Computed values

According to r2SCAN+rVV10, LaGeBi (#63) (face: (0 1 0), rich: Bi) has a surface energy of the most stable (010) termination in the Bi-rich limit of 0.68 J m⁻².